Calculated properties

BaSiO3 (P212121), Al on Si's site | r²SCAN with HSE06 band edges | (+/0) CTL above the VBM 0.91 eV
tetragonal Ag₂BGaO₄ (I4̄, no. 82), boron self-interstitial (Bᵢ) | HSE06 | (3+/2+) CTL above the VBM 1.35 eV | (3+/2+) CTL below the CBM 0.72 eV
monoclinic B₆F₂O₁₁Sr₃ (P2₁, no. 4), oxygen antisite on the fluorine site (O_F), site 2a at 0.34 0.44 0.9 | r²SCAN with HSE06 band edges | (0/−) CTL above the VBM 2.09 eV | (0/−) CTL below the CBM 5.15 eV
chalcopyrite BeGeP₂, beryllium vacancy (V_Be) | HSE06 | (2+/+) CTL above the VBM 0.22 eV | (2+/+) CTL below the CBM 1.40 eV | (−/2−) CTL above the VBM 0.83 eV | (−/2−) CTL below the CBM 0.79 eV
tetragonal BCa₃N₃ (P4/mmm, no. 123), boron vacancy (V_B) | HSE06 | (+/0) CTL above the VBM 0.79 eV | (+/0) CTL below the CBM 0.53 eV
β-Ga2O3 (C2/m), Hf on Ga's site next to a vacancy of O | HSE06 (remark: Hf_Ga–v_O(+3) is lower with its parts further apart) | (3+/+) CTL above the VBM 2.47 eV | (3+/+) CTL below the CBM 1.73 eV
tetragonal BaGe₂P₂ (P4₂mc, no. 105), germanium vacancy (V_Ge), site 4e at 0.17 0.5 0.62 | DD-RSH-CAM | (2+/+) CTL above the VBM 0.29 eV
stannite-type CdCu₂SnTe₄, substitutional chromium on the tin site (Cr_Sn) | HSE06 | (0/−) CTL above the VBM 0.22 eV | (0/−) CTL below the CBM 0.48 eV
3R-MoS₂, sulfur antisite on the molybdenum site (S_Mo) | r²SCAN+rVV10 with HSE06 band edges | (−/2−) CTL above the VBM 1.37 eV | (−/2−) CTL below the CBM 0.05 eV
rutile SnO2 (P42/mnm), interstitial Sn | r²SCAN with HSE06 band edges (remark: further charges may be stable) | (+/0) CTL above the VBM 2.81 eV
rhombohedral Bi₃SbTe₆ (R3̄m, no. 166), bismuth vacancy (V_Bi) | HSE06 | (+/3−) CTL above the VBM 0.30 eV
tungstenite (S₂W) (P6₃/mmc, no. 194), substitutional arsenic on the tungsten site (As_W) | DD-RSH-CAM (remark: further charges may be stable) | (0/−) CTL above the VBM 0.36 eV | (0/−) CTL below the CBM 1.25 eV
CaIr2P2 (P3221), S on P's site | HSE06 | (+/−) CTL above the VBM 0.58 eV | (+/−) CTL below the CBM 0.14 eV
3R-MoSe₂ (R3m, no. 160), molybdenum self-interstitial (Moᵢ) | r²SCAN+rVV10 with HSE06 band edges | (3+/2+) CTL above the VBM 0.03 eV | (2+/+) CTL above the VBM 0.38 eV
Zr2SeS3 (C2/m), Zr vacancy, site 4i at 0.25 0 0.63 | HSE06 | (2+/0) CTL above the VBM 0.48 eV | (2+/0) CTL below the CBM 0.86 eV | (0/2−) CTL above the VBM 1.02 eV | (0/2−) CTL below the CBM 0.32 eV | (2−/4−) CTL above the VBM 1.27 eV | (2−/4−) CTL below the CBM 0.07 eV
skutterudite IrP₃, substitutional selenium on the phosphorus site (Se_P) | HSE06 | (+/0) CTL above the VBM 0.14 eV | (+/0) CTL below the CBM 0.58 eV | (0/−) CTL above the VBM 0.15 eV | (0/−) CTL below the CBM 0.57 eV
AgCuCdSnSe4 (I-4), Sb on Sn's site | HSE06 | (+/0) CTL above the VBM 0.50 eV | (+/0) CTL below the CBM 0.11 eV
β-Al₂O₅Ti (Cmcm, no. 63), substitutional cobalt on the titanium site (Co_Ti) | HSE06 (remark: further charges may be stable) | (3+/0) CTL above the VBM 0.68 eV | (3+/0) CTL below the CBM 4.07 eV
tetragonal AsIn₂P (I4̄2d, no. 122), substitutional oxygen on the phosphorus site (O_P) | DD-RSH-CAM | (+/0) CTL above the VBM 0.92 eV | (+/0) CTL below the CBM 0.05 eV
monoclinic LaO₄Ta (P2₁/c, no. 14), lanthanum vacancy (V_La) | r²SCAN with HSE06 band edges | (3+/2+) CTL above the VBM 0.38 eV | (3+/2+) CTL below the CBM 4.65 eV
orthorhombic As₄SnSr₃ (Pnma, no. 62), substitutional carbon on the arsenic site (C_As), site 8d at 0.13 0.53 0.96 | HSE06 (remark: further charges may be stable) | (+/0) CTL above the VBM 0.29 eV | (+/0) CTL below the CBM 0.86 eV | (0/−) CTL above the VBM 0.39 eV | (0/−) CTL below the CBM 0.75 eV
Ruddlesden–Popper Nd₂O₅S₂Ti₂, hydrogen in an interstitial position (Hᵢ) | r²SCAN with HSE06 band edges (remark: 4f levels left out) | (+/0) CTL above the VBM 2.02 eV
monoclinic AsRuTe (P2₁/c, no. 14), tellurium vacancy (V_Te) | DD-RSH-CAM (remark: further charges may be stable) | (2+/+) CTL above the VBM 0.44 eV | (2+/+) CTL below the CBM 1.12 eV | (+/0) CTL above the VBM 0.70 eV | (+/0) CTL below the CBM 0.86 eV | (0/−) CTL above the VBM 0.98 eV | (0/−) CTL below the CBM 0.58 eV
monoclinic Al₂Cu₂S₃Te (C2, no. 5), substitutional nitrogen on the sulfur site (N_S), site 2b at 0 0.77 0.5 | DD-RSH-CAM | (0/−) CTL above the VBM 1.04 eV | (0/−) CTL below the CBM 1.89 eV
Mg2NF (I41/amd), interstitial N | r²SCAN with HSE06 band edges | (2+/+) CTL above the VBM 0.40 eV
marcasite-type RuTe2 (Pnnm), Br on Te's site | HSE06 | (+/0) CTL above the VBM 0.29 eV | (+/0) CTL below the CBM 0.78 eV | (0/−) CTL above the VBM 0.72 eV | (0/−) CTL below the CBM 0.36 eV
SrCa3Ge2 (Pmc21), interstitial Ge | HSE06 | (2+/+) CTL above the VBM 0.07 eV | (2+/+) CTL below the CBM 0.75 eV | (+/0) CTL above the VBM 0.38 eV | (+/0) CTL below the CBM 0.43 eV
tetragonal Cu₂MgSnTe₄ (I4̄2m, no. 121), substitutional antimony on the tin site (Sb_Sn) | HSE06 | (+/0) CTL above the VBM 0.36 eV | (+/0) CTL below the CBM 0.57 eV | (0/−) CTL above the VBM 0.84 eV | (0/−) CTL below the CBM 0.09 eV
tetragonal Cu₂GeMgTe₄ (I4̄2m, no. 121), substitutional chromium on the magnesium site (Cr_Mg) | DD-RSH-CAM | (0/−) CTL above the VBM 1.00 eV | (0/−) CTL below the CBM 0.10 eV
cubic O₃SrTi, substitutional chromium on the strontium site (Cr_Sr) | r²SCAN with HSE06 band edges (remark: The perfect crystal gains by a distortion that a defect or a carrier set off in another calculation, so it is probably unstable at 0 K, and these numbers are for the undistorted form) | (+/0) CTL above the VBM 3.12 eV | (+/0) CTL below the CBM 0.22 eV
orthorhombic BeO₄Zn₃ (Pmn2₁, no. 31), substitutional aluminum on the beryllium site (Al_Be) | r²SCAN with HSE06 band edges (remark: further charges may be stable) | (+/0) CTL above the VBM 3.43 eV
monoclinic N₆ScY₅ (C2/m, no. 12), nitrogen vacancy (V_N), site 8j at 0.24 0.34 0.75 | DD-RSH-CAM | (3+/2+) CTL above the VBM 0.35 eV | (3+/2+) CTL below the CBM 0.72 eV